PBE0-D3(BJ)//ωB97X-D3(BJ) predicts that the gas-phase dissociative electron attachment e⁻ + GeF4(NCMe) → GeF3(NCMe) + F⁻ (NCMe: acetonitrile) (remark: not checked against measurements) has a reaction threshold energy from thermochemistry at 0 K of 1.84 eV.
ωB97M-V//ωB97X-D3(BJ) gives the gas-phase dissociative ionization e⁻ + GaEt → Ga⁺ + C2H5 + 2 e⁻ (remark: not checked against measurements) a reaction threshold energy from thermochemistry at 0 K of 8.31 eV.
PBE0-D3(BJ)//ωB97X-D3(BJ) gives the Sn(NH2)2⁻ + H dissociation channel of electron attachment to an isolated SnH(NH2)2 molecule (remark: not checked against measurements) a reaction threshold energy from thermochemistry at 0 K of 0.93 eV.
B2GP-PLYP-D3(BJ)//ωB97X-D3(BJ) gives the gas-phase electron-impact dissociative ionization SnClI2 + e⁻ → SnI2⁺ (rearranged) + Cl + 2e⁻ (remark: not checked against measurements) a reaction threshold energy from thermochemistry at 0 K of 10.67 eV.
CCSD(T)//ωB97X-D3(BJ) predicts that the gas-phase dissociative electron attachment e⁻ + ReOF2 → ReF2 + O⁻ (remark: not checked against measurements; some of this molecule's thresholds have a large triples correction) has a reaction threshold energy from thermochemistry at 0 K of 5.31 eV.
PBE0-D3(BJ)//ωB97X-D3(BJ) gives the reaction W(CO)2(NO)(g) + e⁻ → W(CO)(NO)(g) + CO⁺(g) + 2e⁻ (remark: not checked against measurements) a reaction threshold energy from thermochemistry at 0 K of 16.16 eV.
ωB97M-V//ωB97X-D3(BJ) gives the dissociative (e,2e) reaction of gas-phase SiFI leading to neutral SiI and the F⁺ ion (remark: not checked against measurements) a reaction threshold energy from thermochemistry at 0 K of 23.65 eV.
CCSD(T)//ωB97X-D3(BJ) predicts that the gas-phase dissociative ionization e⁻ + SiMeI → SiMe⁺ + I + 2 e⁻ (remark: not checked against measurements) has a reaction threshold energy from thermochemistry at 0 K of 10.02 eV.
r2SCAN-D4//ωB97X-D3(BJ) gives the gas-phase dissociative electron attachment e⁻ + MoO2(NEt2) → MoO2 + NEt2⁻ (remark: not checked against measurements) a reaction threshold energy from thermochemistry at 0 K of 3.17 eV.
B2GP-PLYP-D3(BJ)//ωB97X-D3(BJ) gives the gas-phase dissociative electron attachment e⁻ + Ru(CO)4(thf) → Ru(CO)3(thf)⁻ + CO (thf: tetrahydrofuran) (remark: not checked against measurements) a reaction threshold energy from thermochemistry at 0 K of 0.15 eV.
r2SCAN-D4//ωB97X-D3(BJ) gives the gas-phase dissociative ionization e⁻ + Fe(CO)3(NMe3) → Fe(CO)2(NMe3)⁺ + CO + 2 e⁻ (remark: not checked against measurements; a ground state's spin is unsure) a reaction threshold energy from thermochemistry at 0 K of 8.23 eV.
CCSD(T)//ωB97X-D3(BJ) predicts that dissociative electron attachment to gas-phase CH2=CF giving F⁻ + CH2C (parent molecule: 1-fluorovinyl radical) (remark: not checked against measurements) has a reaction threshold energy from thermochemistry at 0 K of 0.49 eV.